Calculated properties

We ran rev-vdW-DF2//r2SCAN+rVV10 on the reaction Ni* + 2 Cl* + iPrOH(g) → Ni vacancy + NiCl(OiPr)(g) + HCl(g) at a top Ni atom (originally bonded to 5 Cl) on NiCl2(10-14) (1.44 nm² cell) (remark: r2SCAN+rVV10 missed its lab check on which materials etch) and found that its overall reaction energy per removed atom is 3.15 eV.
We ran r2SCAN+rVV10 on the etch reaction ZrF4(s) + 2 NH3(g) → ZrF2(NH2)2(g) + 2 HF(g) of bulk ZrF4 (C2/c) and found that its overall reaction energy per removed atom is 5.15 eV.
When the reaction Ga* + 3 F* + 3 HNMe2(g) → Ga vacancy + Ga(NMe2)3(g) + 3 HF(g) at a top Ga atom (originally bonded to 3 F and 2 O) on fluorinated β-phase Ga2O3(010) with 11.6 F per square nanometre (surface area of 1.37 nm² per cell) is calculated with ωB97M-V//r2SCAN+rVV10 (remark: r2SCAN+rVV10 missed its lab check on which materials etch; the surface is metastable, as it has a lower form), the overall reaction energy per removed atom is 6.32 eV.
We ran HSE06-D3(BJ)//r2SCAN+rVV10 on the etch reaction InF3(s) + 3 C2H6(g) → In(C2H5)3(g) + 3 HF(g) of periodic bulk crystal of InF3 (R-3c) (remark: only r2SCAN+rVV10 has a lab check's verdict) and found that its overall reaction energy per removed atom is 5.86 eV.
We ran r2SCAN+rVV10 on the reaction Co* + 2 Cl* + CO(g) → Co vacancy + CoCl2(CO)(g) at a top Co atom (originally bonded to 5 Cl) on (10-14) surface of CoCl2 (surface area of 1.49 nm² per cell) (remark: not checked against measurements; another spin state is close in energy) and found that its overall reaction energy per removed atom is 2.06 eV.
When the etch reaction AlF3(s) + CH3CN(g) → AlF3(CH3CN)(g) of periodic bulk crystal of AlF3 (R-3c) is calculated with rev-vdW-DF2//r2SCAN+rVV10 (remark: only r2SCAN+rVV10 has a lab check's verdict), the overall reaction energy per removed atom is 1.48 eV.
When the reaction Mg* + 2 F* + NH3(g) → Mg vacancy + MgF2(NH3)(g) at a top Mg atom (originally bonded to 5 F) on (110) surface of MgF2 (surface area of 1.58 nm² per cell) is calculated with rev-vdW-DF2//r2SCAN+rVV10 (remark: not checked against measurements), the overall reaction energy per removed atom is 4.25 eV.
We ran HSE06-D3(BJ)//r2SCAN+rVV10 on the reaction Hf* + 4 F* + 3 Zn(C2H5)2(g) → Hf vacancy + HfF(C2H5)3(g) + 3 ZnF(C2H5)(g) at a top Hf atom (originally bonded to 6 F) on amorphous HfF4 (surface area of 1.39 nm² per cell) (remark: r2SCAN+rVV10 missed its lab check on which materials etch; one site of one small amorphous model) and found that its overall reaction energy per removed atom is 6.21 eV.